Hf2Pt3 (space group I4/mmm) was studied in r2SCAN meta-GGA, where its length of lattice vector a equals 3.460 Å, its length of lattice vector c equals 14.71 Å, its ρ equals 17.77 g/cm^3, its average nearest-neighbour interatomic distance equals 2.764 Å and its smallest interatomic separation equals 2.740 Å.

Bi substituting for Ta (site 3 of 3) in Ta3Nb2V2N7 (space group P3m1) (8.33% Bi) was studied in r2SCAN meta-GGA, where its length of lattice vector a equals 2.907 Å, its length of lattice vector c equals 19.81 Å, its mean dopant–neighbour distance over the 6 closest atoms equals 2.389 Å and its volume change per atom equals 1.397 %.

Within r2SCAN meta-GGA, substitutional Sn on the Sb site (site 2 of 2) in monoclinic Y5ScSb6 (space group No. 12) (1 in 18) is found to have a length of lattice vector a of 7.544 Å, a b-axis length of 13.07 Å, a length of lattice vector c of 7.544 Å, a mean dopant–neighbour distance over the 6 closest atoms of 3.068 Å and a volume change per atom of 0.073 %.

Within r2SCAN meta-GGA, substitutional Zn on the Cu site (site 2 of 2) in famatinite Cu3SbS4 (space group No. 121) (1 in 12) is found to have a length of lattice vector a of 5.406 Å, a length of lattice vector c of 10.75 Å, a mean dopant–neighbour distance over the 4 closest atoms of 2.345 Å and a volume change per atom of 1.394 %.

Within r2SCAN meta-GGA, substitutional Cu on the Pd site in tetragonal CaPdRuGe2 (space group No. 119) (1 in 5) is found to have a length of lattice vector a of 4.126 Å, a length of lattice vector c of 10.59 Å, a mean dopant–neighbour distance over the 4 closest atoms of 2.431 Å and a volume change per atom of -0.676 %.

Within DFT (PBEsol), orthorhombic La5Ni2Sb (space group No. 69) is found to have a length of lattice vector a of 11.27 Å, a b-axis length of 11.29 Å and a length of lattice vector c of 13.46 Å.

Substitutional Ni on the Ga site in orthorhombic AgCd2GaS4 (space group No. 31) (1 in 4) was studied in HSE06 hybrid DFT, where its length of lattice vector a equals 8.180 Å, its b-axis length equals 6.936 Å, its length of lattice vector c equals 6.628 Å, its mean dopant–neighbour distance over the 4 closest atoms equals 2.235 Å and its volume change per atom equals -0.714 %.

Zn substituting for B in Li3ScB2O6 (space group P21/c) (1 in 8) was studied in HSE06 hybrid DFT, where its length of lattice vector a equals 4.795 Å, its b-axis length equals 6.014 Å, its length of lattice vector c equals 9.526 Å, its mean dopant–neighbour distance over the 3 closest atoms equals 1.800 Å and its volume change per atom equals 2.539 %.

Experiment gives BaCrO3 (P63/mmc) a = 5.659, c = 9.359 Å (4H). 4H-BaCrO3 (space group No. 194) was studied in r2SCAN meta-GGA (remark: not the ground state), where its length of lattice vector a equals 5.653 Å and its length of lattice vector c equals 9.242 Å.

monoclinic Ca2Y3S6 (space group No. 12) was studied in r2SCAN meta-GGA, where its length of lattice vector a equals 6.830 Å, its b-axis length equals 11.81 Å and its length of lattice vector c equals 6.916 Å.

Within r2SCAN meta-GGA, monoclinic Hf2Nb2CN3 (space group No. 10) is found to have a length of lattice vector a of 5.347 Å, a b-axis length of 3.103 Å and a length of lattice vector c of 5.458 Å.

Within r2SCAN meta-GGA, substitutional Si on the Ge site in cubic Fe2AlGe (space group No. 225) (1 in 8) is found to have a length of lattice vector a of 5.647 Å, a mean dopant–neighbour distance over the 8 closest atoms of 2.423 Å and a volume change per atom of -0.721 %.

Substitutional Cu on the Ni site in cubic UNi4Zn (space group No. 216) (1 in 16) was studied in r2SCAN meta-GGA, where its length of lattice vector a equals 6.804 Å, its mean dopant–neighbour distance over the 6 closest atoms equals 2.402 Å and its volume change per atom equals 0.525 %.

Within r2SCAN meta-GGA, substitutional Sb on the Ti site in tetragonal Ti2Rh (space group No. 139) (10% Sb) is found to have a length of lattice vector a of 3.048 Å, a length of lattice vector c of 10.03 Å, a mean dopant–neighbour distance over the 14 closest atoms of 2.942 Å and a volume change per atom of 1.906 %.

Cu6InSi (space group Pmm2) was studied in r2SCAN meta-GGA, where its length of lattice vector a equals 4.171 Å, its b-axis length equals 5.400 Å and its length of lattice vector c equals 4.527 Å.

Within r2SCAN meta-GGA, substitutional Ru on the Fe site (next to 6 Fe and 6 Ni) in rhombohedral Fe2PtNi5 (space group No. 160) (25% Ru) is found to have a length of lattice vector a of 2.578 Å, a length of lattice vector c of 49.40 Å, a mean dopant–neighbour distance over the 12 closest atoms of 2.572 Å and a volume change per atom of 1.054 %.

Within r2SCAN meta-GGA, substitutional Bi on the Ge site (site 1 of 7) in trigonal Sn5Ge7 (space group No. 156) (1 in 21) is found to have a length of lattice vector a of 4.304 Å, a length of lattice vector c of 21.27 Å, a mean dopant–neighbour distance over the 4 closest atoms of 2.832 Å and a volume change per atom of 2.090 %.

Substitutional Ga on the Sn site in tetragonal MgCo2Sn (space group No. 123) (1 in 8) was studied in r2SCAN meta-GGA (remark: doubtful), where its length of lattice vector a equals 4.212 Å, its length of lattice vector c equals 3.127 Å, its mean dopant–neighbour distance over the 14 closest atoms equals 2.748 Å and its volume change per atom equals 0.255 %.

Within r2SCAN meta-GGA, cubic Nb6RuIn (space group No. 200) is found to have a length of lattice vector a of 5.218 Å.

Substitutional Ge on the As site in triclinic Ag2VAsO6 (space group No. 2) (1 in 4) was studied in r2SCAN meta-GGA, where its length of lattice vector a equals 6.269 Å, its b-axis length equals 6.437 Å, its length of lattice vector c equals 7.141 Å, its mean dopant–neighbour distance over the 4 closest atoms equals 1.755 Å and its volume change per atom equals -0.554 %.

Within r2SCAN meta-GGA, Zn substituting for Al (site 2 of 2) in Al2PSb (space group Pmc21) (1 in 16) is found to have a length of lattice vector a of 4.033 Å, a b-axis length of 7.174 Å, a length of lattice vector c of 6.782 Å, a mean dopant–neighbour distance over the 4 closest atoms of 2.521 Å and a volume change per atom of -0.387 %.

Within r2SCAN meta-GGA, substitutional Ge on the B site in tetragonal Mg3BN3 (space group No. 123) (1 in 8) is found to have a length of lattice vector a of 3.096 Å, a length of lattice vector c of 7.886 Å, a mean dopant–neighbour distance over the 2 closest atoms of 1.794 Å and a volume change per atom of 1.297 %.

Substitutional Pt on the Mg site in B1 MgSe (1 in 16) was studied in r2SCAN meta-GGA, where its length of lattice vector a equals 5.475 Å, its mean dopant–neighbour distance over the 6 closest atoms equals 2.693 Å and its volume change per atom equals 0.573 %.

Within r2SCAN meta-GGA, hexagonal Ti5Co3 (space group No. 193) is found to have a length of lattice vector a of 7.221 Å and a length of lattice vector c of 4.967 Å.